Computed values

Q: What does HSE06 give for the (11-20) surface of AlCOY in R-3m (thickness t = 8.6 Å)?
A: The electron affinity χ is 2.09 eV.

Q: What does HISS+SOC give for the (100) surface of In2TeS4 in I4/m (3.6 Å film)?
A: The electron affinity χ is 6.58 eV.

Task: estimate the HLE17 result for a sheet of HfZr2S6 in P-31m (2 layers).
Answer: electron affinity χ 6.58 eV

Task: estimate the HSE03 result for the (100) surface of HgTe5Zn4 in Imm2 (thickness t = 8.7 Å).
Answer: electron affinity χ 3.46 eV

Q: What does r²SCAN+SOC give for a two-dimensional (2D) nanosheet of Bi4GeSnTe8?
A: The electron affinity χ is 4.86 eV.

Q: What does MS-PBEl give for the (11-20) surface of CaPdSeO6 in P312 (5.0 Å film)?
A: The electron affinity χ is 5.39 eV.

Q: What does PBEsol give for the (11-20) surface of Cd4STe4Zn in R3m (thickness t = 6.6 Å)?
A: The electron affinity χ is 3.82 eV.

Q: What does r²SCAN+D3(BJ) give for the (010) surface of Ca5O6Zn in C2/m (thickness t = 5.0 Å)?
A: The electron affinity χ is 1.49 eV.

Experiment gives HfO2 (phase not stated) an electron affinity of 2.7 eV.
Task: estimate the LAK result for the (001) surface of rutile hafnium(IV) oxide (thickness t = 4.8 Å).
Answer: electron affinity χ 2.24 eV

Q: What does LDA give for the (11-20) surface of Mg2SSe4Zn3 in R3m (thickness t = 8.0 Å)?
A: The electron affinity χ is 3.63 eV.

Q: What does PBEsol give for the (11-20) surface of La2PdNiSb2 in P-6m2 (9.0 Å film)?
A: The electron affinity χ is 3.67 eV.

Q: What does LDA give for a two-dimensional (2D) nanosheet of nickel diselenide in P-3m1 (1 monolayer)?
A: The electron affinity χ is 4.78 eV.